Calculated properties

## cubic Cs₃AlF₆, (110) face, t_film = 13.0 Å
LDA results
remark: doubtful: it includes the strain energy of another functional's geometry
surface energy: 0.32 J/m2

## CdGeN₂ (space group P3m1), (11-20) face, t_film = 9.8 Å
WC results
ionization energy: 4.91 eV